Computed values

fergusonite LaNbO4 in C2/c was studied in PBEsol (remark: doubtful: the cell's symmetry or starting geometry may have kept it from a lower structure), where its average La-site bond length (8 nearest neighbors) equals 2.485 Å.